Simulation summary

r2SCAN+rVV10 predicts that As₂Ba₅OSe in Cmc2₁, no. 36 has an O 2p electron count per atom (filled states) of 5.2, an oxygen 2p band centre (filled states only, valence band top at zero) of -2.96 eV, a Se 4p electron count per atom (filled states) of 5.3 and a selenium 4p band centre (filled states only, valence band top at zero) of -2.61 eV.
r2SCAN+rVV10 predicts that ordered KSn₀.₅Ge₀.₅Cl₃ in R3, no. 146 has a heat of formation of -1.6 eV/atom.
r2SCAN+U predicts that Li2CdMoF8 in C2/m has an average volume per atom of 12 A^3/atom.
r2SCAN+rVV10 predicts that Br₃FRb₄ in P2/c, no. 13 has a m* of holes at 9° from the c-axis of 2.3 m_e, a m_h* (9° from a*) of 11 m_e and an effective hole mass parallel to b of 20 m_e.
r2SCAN + spin-orbit coupling predicts that V12FeSi3 in Pmmm has a magnetocrystalline anisotropy K of 0.020 MJ/m³ and an E_MAE of 0.025 meV per magnetic atom.
r²SCAN predicts that InMg₃Ni₄ in P4/mmm, no. 123 has a nickel electric field gradient (V_zz) of 0.41 ×10²¹ V/m², a η of the EFG at Ni of 0.10, a magnitude of the Ni quadrupole coupling constant of 1.59 MHz, a highest pure quadrupole resonance frequency of nickel of 0.795 MHz, an indium electric field gradient (V_zz) of 0.58 ×10²¹ V/m² and a η of the EFG at In of 0.00.
r²SCAN predicts that Al₈Eu₃La in R3m, no. 160 has a Eu 4f electron count per atom (filled states) of 6.8, a mean energy of the filled europium 4f states measured from the Fermi level of -0.42 eV, an Al 3p electron count per atom (filled states) of 2.1 and a mean energy of the filled aluminum 3p states measured from the Fermi level of -2.81 eV.
r²SCAN predicts that AlGe₃La₂ in Imm2, no. 44 has a colour parameter L* of 73, a CIE a* of 4, a b* of 0.00 and a chroma C* of 4.
r2SCAN+rVV10 predicts that AlS₄ThTl in P2₁/m, no. 11 has a m_e* of 1.70 m_e.
r2SCAN+rVV10 predicts that Tl3Er2YSe6 in C2/m has a m_e* (DOS) of 2.5 m_e, an effective density of states at the conduction band edge at 300 K of 1e+20 per cm³, a splitting between the lowest and second-lowest conduction bands of 0.02 eV, a hole effective mass of 0.28 m_e, a density-of-states mass m_d* for holes of 0.31 m_e and a N_V (300 K) of 4.3e+18 per cm³.
r²SCAN predicts that Al₂₃Ce₄Ni₆ in C2/m, no. 12 has a Ce 5d contribution to N(E_F) in states per eV per Ce atom of 0.36, a Ce 4f contribution to N(E_F) in states per eV per Ce atom of 1.65, a Ni 3d contribution to N(E_F) in states per eV per Ni atom of 0.19 and an Al 3p contribution to N(E_F) in states per eV per Al atom of 0.16.
r²SCAN predicts that F₆PtZn in R3̄, no. 148 has a rigidity modulus of 27.0 GPa, an elastic modulus (E) of 66.7 GPa, a Poisson's ratio ν of 0.23, a crystal density of 6.32 g/cm³, a modulus of hydrostatic compression of 38.7 GPa and a universal anisotropy index A^U of 2.6. Experiment gives it a density of 6.31 g/cm³ (LiSbF6 type, powder).
HSE predicts that FeGd₂LiO₆ in R3̄, no. 148 has a calculated energy gap of 2.7 eV.
r2SCAN+rVV10 gives ordered Ba₁.₅Ca₀.₅Pt in C2/m, no. 12 a Ba 5d contribution to N(E_F) in states per eV per Ba atom of 0.45, a Ca 3d contribution to N(E_F) in states per eV per Ca atom of 0.18 and a Pt 5d contribution to N(E_F) in states per eV per Pt atom of 0.040.
r²SCAN predicts that F₆GaPdTl in P312, no. 149 has a Tl 6s electron count per atom (filled states) of 1.9, a thallium 6s band centre (filled states only, valence band top at zero) of -1.84 eV, a Tl 6p electron count per atom (filled states) of 0.3, a thallium 6p band centre (filled states only, valence band top at zero) of -3.64 eV, a Pd 4d electron count per atom (filled states) of 8.3 and a palladium 4d band centre (filled states only, valence band top at zero) of -1.47 eV.
r2SCAN+rVV10 gives AgCl₆PtRb in P312, no. 149 an average Bader volume per Rb atom of 28.6 Å^3, an average Bader volume per Ag atom of 20.1 Å^3, an average Bader volume per Pt atom of 14.2 Å^3 and an average Bader volume per Cl atom of 30.9 Å^3.
r2SCAN+rVV10 gives rhombohedral trimethylindium (C₃H₉In) an In 5s electron count per atom (filled states) of 0.9, an indium 5s band centre (filled states only, valence band top at zero) of -3.74 eV, an In 5p electron count per atom (filled states) of 1.2, a C 2p electron count per atom (filled states) of 3.7, a carbon 2p band centre (filled states only, valence band top at zero) of -3.23 eV and a H 1s electron count per atom (filled states) of 0.8.
r²SCAN gives Ge₂Ru₂Tm in I4/mmm, no. 139 a 11 component of the elastic stiffness tensor in Voigt notation of 239 GPa, a 12 component of the elastic stiffness tensor in Voigt notation of 121 GPa, a 13 component of the elastic stiffness tensor in Voigt notation of 107 GPa, a 33 component of the elastic stiffness tensor in Voigt notation of 234 GPa, a 44 component of the elastic stiffness tensor in Voigt notation of 52.5 GPa and a 66 component of the elastic stiffness tensor in Voigt notation of 92.8 GPa.
r²SCAN predicts that In₅RhTb in P4/mmm, no. 123 has a rhodium electric field gradient (V_zz) of -0.19 ×10²¹ V/m² and a η of the EFG at Rh of 0.00.
r2SCAN+rVV10 gives BaBiPd₂Sb in P2₁/m, no. 11 a ρλ product along the least favorable axis of 64.4 ×10⁻¹⁶ Ω m².
r2SCAN + spin-orbit coupling gives ordered K₀.₄Na₀.₆H in C2/m, no. 12 an energy separation of the spin-split valence bands of 0.00 meV, a spin-splitting coefficient α_VB of 0.00 eV Å, a conduction-band spin splitting of 0.00 meV and a SOC-induced spin-splitting parameter α (conduction band) of 0.00 eV Å.
r²SCAN gives Y2PtCu in Pmn21 a mean Bader charge on yttrium atoms of 1.63 e, a mean Bader charge on platinum atoms of -2.18 e and a mean Bader charge on copper atoms of -1.08 e.
r²SCAN gives Rh7Zn5B3 in Pmma a plasma frequency ω_p of 3.78 eV, a root-mean-square Fermi velocity of 4.80 ×10⁵ m/s, a product of electrical resistivity ρ and carrier mean free path λ of 17.4 ×10⁻¹⁶ Ω m², a plasma frequency along the direction where it is lowest of 2.09 eV, a maximum plasma frequency of 5.31 eV and a ρλ product along the best axis of 8.57 ×10⁻¹⁶ Ω m².
r2SCAN+U shifted to the HSE06 gap gives BaSrNbWO6 in F-43m a direct-transition absorption coefficient α(589 nm) of 44 per μm and a maximum theoretical PV efficiency for a 0.5-micrometer-thick absorber (direct absorption only) of 0.8 %.